Simulation summary

| compound | space group | case | method | remark | result |
|---|---|---|---|---|---|
| hydroxylated (001) surface of monoclinic HfO₂ with 7.6 bridging OH groups per nm² | - | band of the bend of OH bonded to two Hf (the 2nd highest in wavenumber of 4 such; one mode per cell) at the reacting site after the step O-H* + HfCl4 → O-HfCl3* + HCl, 1.1 nm² cell | r²SCAN+rVV10 | such values missed their lab check in r2SCAN+rVV10; the product may have lower forms | band position (harmonic approximation) 1048 cm⁻¹; ω_harm (D in place of H) 766 cm⁻¹ |
| alpha-cristobalite SiO₂ (101) surface carrying 4.9 × 10¹⁴ single silanols/cm² | - | band of the rock of CH3 bonded to Si (mixed with the antisymmetric Si-C stretch of CH3 bonded to Si; the 3rd highest in wavenumber of 3 such; 2 modes per cell) at the reacting site before the step O-SiMe3* + Si2Cl6 → O-Si(SiCl3)Cl2* + SiMe3Cl (earlier: SiMe3(NMe2) binds at O-H and loses NMe2 as HNMe2; SiCl3 = trichlorosilyl), 1.6 nm² cell | DFT (PBEsol) | such values missed their lab check in r2SCAN+rVV10; less sure, as it couples to atoms that were held | intensity-weighted centroid of the harmonic frequencies 641 cm⁻¹ |
| wurtzite GaN | P63mc | Be on Ga's site next to F on N's site, charge +1, Cs symmetry, local vibrational mode: the 2nd highest of 5 | PBEsol at r²SCAN's lattice | may lie within the host's longitudinal optical band | harmonic wavenumber ν̃ 773 cm⁻¹ |
| bare Ir(111) | - | band of the C-C stretch of CH bonded to two C and Ru (mixed with the C-C stretch of CH2 bonded to two C; bend of CH bonded to two C and Ru; the higher in wavenumber of 2 such; 2 modes per cell) at the reacting site after the step Ru(EtCp)2 → C14H17Ru* + H* (Ru(EtCp)2 dissociates at a C-H bond of an ethyl's CH3), 1.0 nm² cell | r²SCAN+rVV10 | such values missed their lab check in r2SCAN+rVV10; the product may have lower forms | intensity-weighted centroid of the harmonic frequencies 1495 cm⁻¹; ω_harm (D in place of H) 1452 cm⁻¹ |